According to r2SCAN+rVV10, Tl3Mg2UTe6 (space group C2/m) has an energy offset ΔE to the next same-spin valence band of 0.18 eV.

At the r2SCAN meta-GGA level, Ag2F5 (space group C2/m) shows an energy offset ΔE to the next same-spin valence band of 0.02 eV.

At the r2SCAN+U level, CoNaF₆ (space group R-3m) shows an energy offset ΔE to the next same-spin valence band of 0.10 eV.

According to r2SCAN+rVV10, YAgKCl₆ (space group C2) has an energy offset ΔE to the next same-spin valence band of 0.14 eV.

According to r2SCAN meta-GGA, MoPu₄O₁₀ (space group R-3m) has an energy offset ΔE to the next same-spin valence band of 0.17 eV.

According to r2SCAN meta-GGA, d-type CuKF₃ has an energy offset ΔE to the next same-spin valence band of 0.00 eV.

At the r2SCAN meta-GGA level, Pd₂Gd₂O₇ (space group Fd-3m) shows an energy offset ΔE to the next same-spin valence band of 0.00 eV.

According to r2SCAN+U, MnAgNa₂F₈ (space group Cmmm) has an energy offset ΔE to the next same-spin valence band of 0.60 eV.

At the r2SCAN+U level, FePaSi2O8 (space group I-4m2) shows an energy offset ΔE to the next same-spin valence band of 0.00 eV.

At the r2SCAN+U level, Mg30ZnVO32 (space group P4/mmm) shows an energy offset ΔE to the next same-spin valence band of 0.00 eV and a separation of the valence-band edges of the two spin channels of 2.86 eV.

At the r2SCAN+rVV10 level, Ga₂EuBr₈ (space group C2/m) shows an energy offset ΔE to the next same-spin valence band of 0.00 eV.

According to r2SCAN+rVV10, TcAg₂I₆ (space group R-3) has an energy offset ΔE to the next same-spin valence band of 0.01 eV.